1. C dangling bond (backed by three C, a C on a Si site of the top layer) with added SH near the interface of SiO2 on the polar faces of 4H-SiC (model 4), 1.1 Å into the 4H-SiC from interface 1, the Si face, (0001), of 4H-SiC against SiO2: HSE06 (remark: one site in one model; the site was built around H, so may be tight; a lower structure may be missing; its depth differs with its charge; not checked against measurements) E$_{b}$ (positive if bound) relative to an isolated SH radical at fixed charge +1 0.14 eV, E$_{b}$ (positive if bound) relative to an isolated SH radical at fixed charge 0 1.74 eV, binding energy (positive if bound) relative to a free SH radical (Fermi level at the VBM of 4H-SiC) 0.26 eV, binding energy (positive if bound) relative to a free SH radical (Fermi level at mid-gap of 4H-SiC) 1.74 eV, binding energy (positive if bound) relative to a free SH radical (Fermi level at the CBM of 4H-SiC) 1.74 eV
2. Si dangling bond (backed by three Si) with added SH near the interface of nitrided SiO2 on Si(001), 1.4 Å into the Si from interface 1: HISS (remark: one site in one model; the site was built around H, so may be tight; a lower structure may be missing; its depth differs with its charge; not checked against measurements) E$_{b}$ (positive if bound) relative to an isolated SH radical at fixed charge 0 2.94 eV, binding energy (positive if bound) relative to a free SH radical, Fermi level at the VBM of Si 2.91 eV, SH binding energy vs. the free radical, positive when bound, E$_{F}$ at Si mid-gap 2.94 eV, passivation energy relative to a free SH radical (positive for binding), E$_{F}$ at the conduction-band edge of Si 2.70 eV
3. a Si dangling bond (backed by two Si and one O) with added SH near the interface of La-doped HfO2/SiO2 on Si(001), 0.4 Å into the Si from interface 4, the lower (001) face of Si against SiO2: r2SCAN (remark: one site in one model; the site was built around H, so may be tight; a lower structure may be missing; its depth differs with its charge; not checked against measurements) E$_{b}$ (positive if bound) relative to an isolated SH radical at fixed charge 0 3.56 eV, binding energy (positive if bound) relative to a free SH radical, Fermi level at the VBM of Si 3.56 eV, SH binding energy vs. the free radical, positive when bound, E$_{F}$ at Si mid-gap 3.56 eV, passivation energy relative to a free SH radical (positive for binding), E$_{F}$ at the conduction-band edge of Si 3.56 eV
4. As dangling bond (backed by two Ga and one Al) with added SH near the interface of Al2O3 on As-terminated GaAs(001), 1.0 Å into the GaAs from interface 2, the lower As-terminated (001) face of GaAs against Al2O3: HISS (remark: one site in one model; the site was built around H, so may be tight; a lower structure may be missing; the passivant also bonds to other atoms; not checked against measurements) binding energy of SH (positive for bound) referenced to the free SH radical, E$_{F}$ at the valence-band maximum of GaAs 0.40 eV, E$_{bind}$ (gas-phase SH radical reference, >0 = bound), E$_{F}$ at midgap of GaAs 1.21 eV, binding energy of SH (positive for bound) referenced to the free SH radical, E$_{F}$ at the conduction-band minimum of GaAs 1.30 eV